formula, case, functional, remark, result
180° polarization domain wall on (11-20) in wurtzite-structure Al₀.₉₁₇Yb₀.₀₈₃N, "armchair inversion domain boundary, single random configuration of 240 sites", r2SCAN on r2SCAN+rVV10 geometries, not checked against measurements, "wall energy 243 mJ/m²; mean domain-wall motion barrier (rigid planar wall, one step) 277 mJ/m²"
180° wall with an (100) wall plane in the polar o-phase (Pca2_1) of Hf₀.₅Zr₀.₅O₂, "with the tetragonal pattern reversed and the polar layers in register, cations ordered in planes that alternate along c, at +1% biaxial strain across the polar axis", r2SCAN+rVV10, not checked against measurements, "wall energy 289.4 mJ/m²; wall-migration energy barrier for a single step of the entire wall, with O moving across the cation plane 31.1 mJ/m²; field that removes the barrier for the whole wall to move at 0 K (with oxygen crossing the cation plane) 1.8 MV/cm; polarization step across the DW, with oxygen crossing the cation plane 136.8 μC/cm²; normal expansion at the domain wall, δ⊥ -7 pm"
180° polarization domain wall on (21-30) in wurtzite-structure GaP, "IDB* structure, kink-kink separation 2.5 cells, kink-mediated wall motion using the existing kinks", r2SCAN, not checked against measurements, wall energy 286.5 mJ/m²; domain-wall migration barrier per unit area 196.0 mJ/m²; polarization change from one side of the DW to the other 188.0 μC/cm²
(100)-oriented 180° domain wall in tetragonal PbTiO₃, "+2% epitaxial strain, polar axis along the film normal", HSE06 on r2SCAN+rVV10 geometries, not checked against measurements; the domains themselves are metastable; the cell's two walls may interact; a lower form on the path isn't counted, wall energy 125.4 mJ/m²
the 180° domain wall on (31-40) in wurtzite ZnO, "an IDB* with a kink every 3½ cells, whose step moves those kinks, at +1% biaxial strain across the polar axis", r2SCAN, not checked against measurements, wall energy 172.3 mJ/m²; domain-wall migration barrier per unit area 55.3 mJ/m²; polarization change from one side of the DW to the other 160.7 μC/cm²
180° polarization domain wall on (11-20) in wurtzite-structure AgI, "armchair IDB, +3% biaxial strain in the c-plane", HSE06 on r2SCAN+rVV10 geometries, not checked against measurements, wall energy 63.3 mJ/m²; domain-wall migration barrier per unit area 10.8 mJ/m²
180° polarization domain wall on (10-10) in wurtzite-structure Al₀.₅₇₄Sc₀.₂₁₃Y₀.₂₁₃N, "zigzag inversion domain boundary (IDB*), single random configuration of 216 sites", r2SCAN on r2SCAN+rVV10 geometries, not checked against measurements, "wall energy 177 mJ/m²; mean domain-wall motion barrier (rigid planar wall, one step) 234 mJ/m²"
180° wall with an (010) wall plane in the polar o-phase (Pca2_1) of ZrO₂, "+2% biaxial strain across the polar axis, wall with polar layers in register and the tetragonal pattern reversed (locally Pbca)", r2SCAN, not checked against measurements, wall energy 45.1 mJ/m²; ΔP across the domain wall with O confined to its cation tetrahedron 84.7 μC/cm²
180° polarization domain wall on (10-10) in wurtzite-structure Al₀.₅₀₀Mg₀.₂₅₀Zr₀.₂₅₀N, "zigzag inversion domain boundary (IDB*), single random configuration of 216 sites", r2SCAN on r2SCAN+rVV10 geometries, not checked against measurements, "wall energy 144 mJ/m²; mean domain-wall motion barrier (rigid planar wall, one step) 227 mJ/m²"
180° polarization domain wall on (10-10) in wurtzite-structure Al₀.₈₃₃Sc₀.₀₈₃Ga₀.₀₈₃N, "zigzag inversion domain boundary (IDB*), single random configuration of 216 sites", LDA on r2SCAN+rVV10 geometries, not checked against measurements, "wall energy 242 mJ/m²; mean domain-wall motion barrier (rigid planar wall, one step) 502 mJ/m²"
the 180° domain wall on (31-40) in wurtzite InN, "an IDB* with a kink every 3½ cells, whose step moves those kinks, at +2% biaxial strain across the polar axis", LDA on r2SCAN+rVV10 geometries, not checked against measurements; one structure has almost no gap, wall energy 221.7 mJ/m²; domain-wall migration barrier per unit area 81.5 mJ/m²
180° polarization domain wall on (21-30) in wurtzite-structure CdS, "IDB* inversion domain boundary, kinks every 2½ unit cells, wall step by motion of these kinks, biaxial strain of +3% normal to the c axis", HSE06 on r2SCAN+rVV10 geometries, not checked against measurements, wall energy 84.1 mJ/m²; domain-wall migration barrier per unit area 46.9 mJ/m²